## Rb2VCl5Br [I4mm], neutral vanadium self-interstitial, relative to the pure elements, supercell of 36 atoms
DFT (PBEsol) results
formation energy: -0.99 eV

## Cd4ZnS4Te [Cm], neutral Va_S (site 4 of 4), relative to the pure elements, supercell of 30 atoms
r²SCAN+SOC results
remark: doubtful: it includes the strain energy of another functional's geometry
formation energy: 3.41 eV

## Pt3TeS3Se2 [P3m1], neutral F interstitial, 36-atom cell, from the pure elements
DFT-LDA results
remark: doubtful: it includes the strain energy of another functional's geometry
formation energy: -2.12 eV

## NbTi3O8 [C2/m], neutral O_i, relative to the pure elements, supercell of 36 atoms
DFT (PBEsol) results
formation energy: -1.16 eV

## FePt [Pmma], neutral Fe vacancy, 32-atom cell, Fe-rich
r²SCAN+rVV10 results
remark: doubtful: it includes the strain energy of another functional's geometry
formation energy: 1.59 eV

## Pd3Au2In2 [R-3m], neutral In vacancy, 28-atom cell, from the pure elements
PET-OMat-S (machine-learned potential) results
formation energy: 1.55 eV

## Cd4S3Se [P3m1], neutral Va_Cd (site 3 of 4), relative to the pure elements, supercell of 32 atoms
MACE-MPA-0 (machine-learned potential) results
formation energy: 2.69 eV

## ErH3 [P-3c1], neutral H vacancy (9-fold site), 24-atom cell, Er-rich
MACE-MPA-0 (machine-learned potential) results
formation energy: 0.07 eV

## SnSi4 [Cm], neutral Si_i, Sn-rich environment, 30 atoms per supercell
PET-MAD-S 1.6 (machine-learned potential) results
formation energy: 3.22 eV

## Ga3AlN4 [I-42m], neutral Al_Ga (site 1 of 2), relative to the pure elements, supercell of 32 atoms
SOGGA results
formation energy: -1.59 eV

## In4Ga2P3As3 [Pm], neutral In_Ga (next to 1 As and 3 P), relative to the pure elements, supercell of 24 atoms
SevenNet-l3i5 (machine-learned potential) results
formation energy: 0.20 eV

## Zr3GeO8 [I-42m], neutral O_i, relative to the pure elements, supercell of 24 atoms
DFT (PBEsol) results
formation energy: 2.09 eV